Substitutional I on the Br site (site 1 of 2) in Na$_{2}$AgSbBr$_{6}$ in R3 (on 1 of 24 sublattice sites) was studied in MACE-MPA-0 (machine-learned potential), where its energy of substitution equals 0.47 eV.
The (110) surface of RhCoZnAl in F-43m (8.2 Å film) was studied in DFT-LDA (remark: doubtful: it includes the strain energy of another functional's geometry), where its surface energy equals 2.67 J m-2.
The (100) surface of BeCd$_{2}$SeTe$_{2}$ in I$\bar{4}$m2 (4.2 Å thick) was studied in hybrid DFT (HSE06), where its ionization potential (IP) equals 5.64 eV.
Within DFT (r2SCAN), the (001) surface of SrMg$_{2}$Ag in Cmcm (16.9 Å thick) is found to have a surface energy of 0.78 J m-2.
Within HSE12, Fr$_{2}$ThAt$_{6}$ in Fm$\bar{3}$m is found to have a computed widest band gap in the vicinity of the Fermi level of 3.780 eV and a computed occupied-unoccupied gap of 3.780 eV.
The (110) surface of TiNb in Pm$\bar{3}$m (4.6 Å thick) was studied in PBEsol+DMFT, where its max. long-lived d moment (PM state) equals 0.182 μ_B, its largest instantaneous d-shell magnetic moment equals 1.814 μ_B and its mass enhancement factor equals 1.179.
A (100) film of CaMn2NP (about 7 Å thick (on the ordered crystal's own axes), with Fe for the outermost Mn) was studied in DFT (r2SCAN), where its maximum site-projected spin moment equals 1.969 μ_B.
Within HSEsol, a neutral Se vacancy (site 2 of 2) in Pt$_{3}$S$_{2}$Se$_{2}$Te$_{2}$ in Cm (36-atom supercell) is found to have a density of states within about 0.4 eV of the Fermi energy of 0.207 states/eV per atom.